First-principles data

HfZrO4 [P-1] | r2SCAN+rVV10 | work of adhesion to Pt(111) by r2SCAN+rVV10: 1.31 J/m² | energy of the interface with Pt(111) by r2SCAN+rVV10: 2.23 J/m² | wetting ratio with Pt(111) by r2SCAN+rVV10: 0.31